DFT results

We ran r2SCAN+rVV10 on TiSn2 (No. 70) and found that its incompressibility is 96 GPa.
When OsGa2 (No. 139) is calculated with r²SCAN, the incompressibility is 205 GPa.
When Mg9PdSi10P20 (No. 1) is calculated with r²SCAN, the incompressibility is 80 GPa.
We ran r2SCAN+rVV10 on Hg5Cd11P32 (No. 1) and found that its incompressibility is 66 GPa.
When LiSrBiMoO6 (No. 33) is calculated with r²SCAN, the incompressibility is 36 GPa.
When Zr2NiSi4SbTe (P4mm) is calculated with r²SCAN, the incompressibility is 56 GPa.
When Hf2BSb (No. 194) is calculated with r²SCAN, the incompressibility is 132 GPa.
We ran r²SCAN on UZr2C3 (No. 71) and found that its incompressibility is 226 GPa.
When GeIr2O6 (No. 113) is calculated with r²SCAN, the incompressibility is 278 GPa.
When Sc4GeP2Se (No. 123) is calculated with r²SCAN, the incompressibility is 94 GPa.
We ran r2SCAN+rVV10 on CuAlF6 (R-3) and found that its incompressibility is 64 GPa.
We ran r²SCAN on Rh2NbAl (No. 123) and found that its incompressibility is 228 GPa.